Computed values

Crystal & Space group & System & Method & Remark & Result & measured \\
\hline
Pb3STe2 & P-3m1 & - & DFT-PBE & - & cell parameter a 4.505 Å; c lattice constant 11.05 Å; density 7.770 g/cm³; avg. NN distance r_NN 3.154 Å; shortest nearest-neighbor distance 3.052 Å & - \\
Zn3MgO4 & No. 8 & gallium dopant on a zinc site (Ga(Zn)) (site 1 of 3), 1-in-12 doping, with -2.4% equibiaxial strain parallel to (11-20) & DFT-PBEsol & - & cell parameter a 5.488 Å; unit cell dimension b 3.355 Å; c lattice constant 10.10 Å; average nearest-neighbor distance at the 4-coordinate dopant site 1.882 Å; change in average atomic volume 0.527 % & - \\
Co2Pd & Immm & - & DFT-PBEsol & - & cell parameter a 2.589 Å; unit cell dimension b 3.494 Å; c lattice constant 7.920 Å; density 10.40 g/cm³; avg. NN distance r_NN 2.486 Å; shortest nearest-neighbor distance 2.454 Å & - \\
TaAgCu2Se4 & No. 111 & molybdenum dopant on a tantalum site (Mo(Ta)), site fraction 1/4 & DFT-PBEsol & - & cell parameter a 5.639 Å; c lattice constant 6.010 Å; average nearest-neighbor distance at the 4-coordinate dopant site 2.423 Å; change in average atomic volume -0.425 % & - \\
In2SeS & - & antimony dopant on a selenium site (Sb(Se)) in a sheet, site fraction 1/9 & DFT-r2SCAN & - & cell parameter a 3.955 Å; thickness t measured between outermost atomic centres 5.751 Å; average nearest-neighbor distance at the 3-coordinate dopant site 2.843 Å; relative change in area per atom -0.223 % & - \\
Ge3Si & No. 1 & arsenic dopant on a germanium site (As(Ge)) (site 1 of 9), site fraction 1/27 & DFT-PBEsol & - & cell parameter a 3.979 Å; unit cell dimension b 7.984 Å; c lattice constant 8.879 Å; average nearest-neighbor distance at the 4-coordinate dopant site 2.487 Å; change in average atomic volume 0.659 % & - \\
Sn4S3Se5 & Cm & Bi substituting for Sn (site 3 of 4), 12.5% Bi & PBE+D3(BJ) & - & cell parameter a 24.54 Å; unit cell dimension b 3.802 Å; c lattice constant 6.581 Å; average nearest-neighbor distance at the 6-coordinate dopant site 2.827 Å; change in average atomic volume 1.002 % & - \\
Sn2TiS6 & No. 12 & aluminum dopant on a tin site (Al(Sn)), site fraction 1/6 & PBE+D3(BJ) & - & cell parameter a 12.80 Å; unit cell dimension b 3.557 Å; c lattice constant 8.235 Å; average nearest-neighbor distance at the 6-coordinate dopant site 2.438 Å; change in average atomic volume -3.701 % & - \\
NbTiCN & No. 156 & - & DFT-PBEsol & - & cell parameter a 2.962 Å; c lattice constant 5.527 Å & - \\
Ga2PAs & No. 6 & - & DFT-r2SCAN & - & cell parameter a 6.810 Å; unit cell dimension b 3.931 Å; c lattice constant 9.617 Å & - \\
trititanium aluminide & No. 194 & - & DFT-PBEsol & - & cell parameter a 5.688 Å; c lattice constant 4.606 Å; density 4.389 g/cm³; avg. NN distance r_NN 2.799 Å; average distance between Al and its 12 nearest neighbours 2.828 Å & a = 5.77, c = 4.62 Å (DO19), density = 4.2 g/cm³ \\
TiHfGe2Si2 & No. 22 & tungsten dopant on a hafnium site (W(Hf)), 16.7% W doping & DFT-PBE & - & cell parameter a 5.028 Å; unit cell dimension b 8.620 Å; c lattice constant 8.829 Å; average nearest-neighbor distance at the 10-coordinate dopant site 2.758 Å; change in average atomic volume -1.602 % & - \\
Sc3Y2N5 & No. 139 & - & DFT-PBEsol & - & cell parameter a 3.294 Å; c lattice constant 23.09 Å; density 5.072 g/cm³; avg. NN distance r_NN 2.238 Å; shortest nearest-neighbor distance 2.179 Å & - \\
Zn2MnMg3O6 & No. 156 & - & DFT-PBEsol & not the ground state & cell parameter a 3.280 Å; c lattice constant 15.53 Å & - \\
In2YAlN4 & Pm & Zn substituting for Y, 1 in 4 & DFT-PBEsol & - & cell parameter a 5.450 Å; unit cell dimension b 3.414 Å; c lattice constant 6.099 Å; average nearest-neighbor distance at the 4-coordinate dopant site 2.087 Å; change in average atomic volume -2.307 % & - \\
GeSi5N8 & No. 166 & gallium dopant on a silicon site (Ga(Si)) (6-fold site), site fraction 1/10 & DFT-PBE & - & cell parameter a 5.591 Å; c lattice constant 13.79 Å; average nearest-neighbor distance at the 6-coordinate dopant site 2.018 Å; change in average atomic volume 2.130 % & - \\
cubic sodium monosulfide & - & - & DFT-PBEsol & - & cell parameter a 6.491 Å; density 1.896 g/cm³; avg. NN distance r_NN 2.811 Å; average distance between S and its 8 nearest neighbours 2.811 Å & a = 6.526 Å (antifluorite), density = 1.856 g/cm³ (293 K) \\
LiBC5 & No. 38 & - & DFT-PBE & - & cell parameter a 3.855 Å; unit cell dimension b 7.639 Å; c lattice constant 4.425 Å; density 1.983 g/cm³; avg. NN distance r_NN 1.587 Å; shortest nearest-neighbor distance 1.442 Å & - \\
LaTaN2O & Fmmm & Se substituting for N (6-fold site), 1 in 12 & DFT-PBEsol & - & cell parameter a 7.881 Å; unit cell dimension b 7.941 Å; c lattice constant 8.616 Å; average nearest-neighbor distance at the 2-coordinate dopant site 2.410 Å; change in average atomic volume 4.319 % & - \\
In4BaSi3 & No. 123 & - & DFT-PBE & - & cell parameter a 4.766 Å; c lattice constant 9.295 Å & - \\
SnCa2Ge2 & No. 127 & antimony dopant on a germanium site (Sb(Ge)), 12.5% Sb doping & DFT-r2SCAN & - & cell parameter a 7.529 Å; c lattice constant 4.457 Å; average distance from the dopant atom to the nearest neighboring atom 2.656 Å; change in average atomic volume 2.962 % & - \\
CuNi & - & slab model of the (100) surface, ~8 Å thick ({111} of the parent cubic lattice) & DFT-PBEsol & - & cell parameter a 2.475 Å; unit cell dimension b 4.308 Å; avg. NN distance r_NN 2.430 Å; thickness t measured between outermost atomic centres 6.151 Å & - \\
elemental lithium & No. 164 & - & DFT-PBEsol & - & cell parameter a 3.069 Å; c lattice constant 4.998 Å & - \\
SnCa2PCl3 & No. 123 & sulfur dopant on a phosphorus site (S(P)), site fraction 1/4 & DFT-PBEsol & - & cell parameter a 5.725 Å; c lattice constant 5.613 Å; average nearest-neighbor distance at the 6-coordinate dopant site 2.907 Å; change in average atomic volume 0.695 % & - \\
Sc3In2N5 & C2/m & C substituting for N (site 1 of 3), 20% C & DFT-PBEsol & - & cell parameter a 10.62 Å; unit cell dimension b 3.219 Å; c lattice constant 7.936 Å; average nearest-neighbor distance at the 6-coordinate dopant site 2.299 Å; change in average atomic volume 2.228 % & - \\
GaAl2B3N3P3 & No. 157 & - & DFT-PBE & - & cell parameter a 5.515 Å; c lattice constant 5.357 Å; density 3.425 g/cm³; avg. NN distance r_NN 1.780 Å; average distance between Al and its 3 nearest neighbours 1.910 Å & - \\
GeSi3 & No. 156 & - & DFT (LDA) & - & cell parameter a 3.843 Å; c lattice constant 6.351 Å; density 3.208 g/cm³; avg. NN distance r_NN 2.354 Å; shortest distance between non-H atoms 2.349 Å & - \\
AuCuSn2 & P312 & Ag substituting for Cu (site 1 of 3), 16.7% Ag & DFT-r2SCAN & - & cell parameter a 7.389 Å; c lattice constant 5.373 Å; average nearest-neighbor distance at the 8-coordinate dopant site 2.861 Å; change in average atomic volume 1.701 % & - \\
ZnSb2O4 & P42/mbc & Al substituting for Zn, 1 in 4 & DFT-PBE & - & cell parameter a 8.469 Å; c lattice constant 6.034 Å; average nearest-neighbor distance at the 6-coordinate dopant site 1.946 Å; change in average atomic volume -5.765 % & - \\
WMoSe4 & P-6m2 & P substituting for Se (next to 3 Mo), under -1.6% of biaxial strain in the (0001) plane, 1 in 16 & PBE+D3(BJ) & - & cell parameter a 3.227 Å; c lattice constant 12.63 Å; average nearest-neighbor distance at the 3-coordinate dopant site 2.395 Å; change in average atomic volume -1.621 % & - \\
Cd2Zn2SeTe3 & Pmm2 & - & DFT-PBE & - & cell parameter a 4.428 Å; unit cell dimension b 8.901 Å; c lattice constant 6.321 Å; density 5.449 g/cm³; avg. NN distance r_NN 2.655 Å; average distance between Cd and its 4 nearest neighbours 2.804 Å & - \\
In2AsP & P3m1 & Fe substituting for In (next to 1 As and 3 P), 1 in 18 & DFT-r2SCAN & - & cell parameter a 4.217 Å; c lattice constant 6.933 Å; average nearest-neighbor distance at the 4-coordinate dopant site 2.411 Å; change in average atomic volume -1.415 % & - \\